Crystal	Theory	Smallest bond length between Sc of the adsorbate and Al of the surface [Å]	Smallest bond length between H of the adsorbate and Al of the surface [Å]	Smallest bond length between H of the adsorbate and Sc of the surface [Å]	Smallest bond length between I of the adsorbate and Sc of the surface [Å]	d(Sc–H) in the adsorbate [Å]	d(Sc–I) in the adsorbate [Å]
ScHI2 on Al/Sc-terminated Al3Sc(111)	rev-vdW-DF2	2.75	1.90	2.13	2.99	2.05	2.82